Simulation summary

crystal & space group & functional & remark & largest spin moment on one atom [μB] & energy of mixing from MgRuO4F and MgRuO4Cl in the C2/m structure [meV/atom] \\
\hline
Mg$_2$Ru$_2$O$_8$ClF & Cm & HSE06 & doubtful: it relaxed to a cell whose proportions differ from the given one's by over 8% & 0.433 & 5.147 \\